First-principles data

Compound  System  Method  Eckart transmission coefficient for the highest-energy transition state at 100 °C  Eckart transmission coefficient for the highest-energy transition state at 200 °C  Eckart transmission coefficient for the highest-energy transition state at 300 °C  Eckart transmission coefficient for the highest-energy transition state at 400 °C
gas-phase reaction Mo(N(CH3)2)4 + cyclo[NHSiH2NHSiH2] → Mo(cyclo[NSiH2NHSiH2])(N(CH3)2)3 + HN(CH3)2  second reactant: a molecular model of a silazane ring of two Si; surface modeled: silicon nitride  ωB97M-V//ωB97X-D3(BJ)  2.6  1.8  1.5  1.3